DFT results

1. CH3CCH adsorbed on Co(0001): rev-vdW-DF2 shortest adsorbate-to-substrate C–Co bond distance 1.98 Å, d_C–H of the adsorbed species 1.10 Å, largest C-C bond length inside the adsorbate 1.51 Å
2. aqueous ligand substitution [MoO(OH)4]⁻ + HF → [MoOF(OH)3]⁻ + H2O: ωB97M-V/SMD//B3LYP-D4 with no outer waters (remark: not checked against measurements, and ωB97M-V/SMD's mean absolute error on binding constants is 8.1 log units) logarithm of the equilibrium constant (log_10 K) at 25 °C 8.4, standard Gibbs free energy change for the reaction at 25 °C -47.9 kJ/mol
3. wurtzite-type GaN with gadolinium substituted on 16.7% of the cation sites, (0001) layer under equibiaxial strain of -1%, one Ga40Gd8N48 special quasi-random cell, domain-wall-free polarity inversion through the h-BN-like layered structure: LDA (remark: the same calculation in r2SCAN+rVV10 missed its lab check; real films switch at far lower fields) E_c,int from the path's maximum slope, forward direction 41.9 MV/cm, intrinsic coercive field from the maximum slope of the switching path, backward 41.0 MV/cm
4. amorphous SiO2 surface with OH at an areal density of 4.1 nm⁻², C atom (in C8H25MoN4; bonded to 3 H and N; one of 8 alike) of reacted Mo(NMe2)4 (turned into C8H25MoN4 (with H from the slab, on O)), surface coverage 0.69 nm⁻²: r2SCAN ΔSCF on r2SCAN+rVV10 geometries (remark: not checked against measurements; one small patch, and a learned potential made the glass; the surface is metastable, as it has a lower form; other products may be lower) core-level C 1s binding-energy shift (relative to C bonded to 3 H and N in gaseous Mo(NMe2)4) -0.25 eV, initial-state part of the C 1s shift (relative to C bonded to 3 H and N in gaseous Mo(NMe2)4) 0.28 eV, final-state (screening) part of the C 1s shift (relative to C bonded to 3 H and N in gaseous Mo(NMe2)4) -0.53 eV
5. amorphous TiO2, reaction Ti-O + NH3 → Ti-NH2 + H-O of one molecule with one Ti-O bond, at one 2.02 Å bond picked as typical, with the attacked Ti bonded to 6 O, and the leaving O to 3 Ti at angles of 109° and 129° to the bond: PBE0-D3(BJ) on r2SCAN+rVV10 geometries (remark: a learned potential made the glass) calculated gamma-point energy gap of the simulation cell before exposure to the molecule 4.96 eV, calculated E_g(Γ) of the cell in the reactant complex 4.87 eV
6. amorphous mixed oxide of indium, gallium and zinc in the atomic proportions 10:1:1, O atom (bonded to 2 In and 1 Ga; 2.78 Å from the defect) at an O vacancy holding two H (charge +2; as one H on metal and a hydroxyl; the missing O was bonded to 3 In; nearest metals In at 1.8 Å, In at 2.3 Å, In at 2.3 Å, In at 3.2 Å and In at 3.6 Å): r2SCAN (remark: not checked against measurements; a learned potential made the glass; without the cell's charged background, about 0.2 eV higher per unit of positive charge; with the core hole its sign may differ) ΔE_B(O 1s, initial state) with respect to the pristine-film O average 0.37 eV, initial-state chemical shift of the O 1s XPS binding energy from the same atom's defect-free value 0.33 eV
7. amorphous SiO2 between TiN(001) electrodes with 1.7 more O per nm², Ti atom (bonded to 1 O at 1.78 Å and 5 N at 2.08 to 2.38 Å; bonded to the added O; 0.3 Å outside the electrode's outer plane) at interstitial O (2.0 Å into the amorphous SiO2 from the electrode's outer plane) in a stack: r2SCAN (remark: one small model of the interface) titanium net charge from Bader partitioning of the ground-state density 2.06 e
8. single Mo adatom on free-standing pristine graphene under 4% biaxial tensile strain: r2SCAN+rVV10 (remark: not checked against measurements; assumes that the spin changes freely) through-sheet diffusion barrier from where the atom lands 5.05 eV